Simulation summary

An In atom (bonded to 4 O at 2.02 to 2.10 Å) in a-InGaZnO4 (cooling rate 270 K/ps) (defect-free, quenched sample 6) was studied in HSE06 on r²SCAN geometries (remark: such values missed their lab check, which had only other elements; a learned potential made the glass), where its C_Q(¹¹⁵In) equals 228 MHz.